According to PBEsol with ACBN0's U's, CsCuO [Cmcm] has a mean Hubbard parameter U for the p states of the most electronegative anion (ACBN0) of 2.8 eV.

At the PBEsol with ACBN0's U's level, BaPd3Ti4O12 [I23] shows a mean Hubbard parameter U for the p states of the most electronegative anion (ACBN0) of 6.5 eV.